{"formula": "L12 Pd3Sn", "sg": "Pm-3m, no. 221", "case": "under biaxial strain of +3.6% in the (001) plane, other dimensions fixed", "xc": "PET-OMat-S (machine-learned potential)", "remark": "without LO-TO splitting", "highest phonon wavenumber at q = 0 (without LO–TO splitting) [cm⁻¹]": 161}
{"formula": "Ba6InGaO10", "sg": "I-42m, no. 121", "case": "+1.5% (001) biaxial strain", "xc": "CHGNet 0.3.0 (machine-learned potential)", "remark": "without LO-TO splitting", "highest phonon wavenumber at q = 0 (without LO–TO splitting) [cm⁻¹]": 540}
{"formula": "MgGeP2", "sg": "Pna2_1, no. 33", "xc": "DFT (r2SCAN)", "remark": "without LO-TO splitting", "highest phonon wavenumber at q = 0 (without LO–TO splitting) [cm⁻¹]": 390}
{"formula": "In5PAs3Sb", "sg": "R3m, no. 160", "xc": "DFT (r2SCAN)", "remark": "without LO-TO splitting", "highest phonon wavenumber at q = 0 (without LO–TO splitting) [cm⁻¹]": 309}
{"formula": "LiSr2AgO4", "sg": "P4/mmm", "case": "-1.5% uniaxial strain along [001]", "xc": "AM05", "remark": "without LO-TO splitting", "highest phonon wavenumber at q = 0 (without LO–TO splitting) [cm⁻¹]": 566}
{"formula": "MnNi5", "sg": "P4/mmm, no. 123", "xc": "MACE-MPA-0 (machine-learned potential)", "remark": "not the ground state; without LO-TO splitting", "highest phonon wavenumber at q = 0 (without LO–TO splitting) [cm⁻¹]": 259}
{"formula": "Mg8Cu2AlZn", "sg": "P422", "case": "+1% uniaxial strain along [001]", "xc": "DFT (r2SCAN)", "remark": "without LO-TO splitting", "highest phonon wavenumber at q = 0 (without LO–TO splitting) [cm⁻¹]": 310}
{"formula": "SrZrN2", "sg": "P4/nmm, no. 129", "xc": "DFT (PBEsol)", "remark": "without LO-TO splitting", "highest phonon wavenumber at q = 0 (without LO–TO splitting) [cm⁻¹]": 729}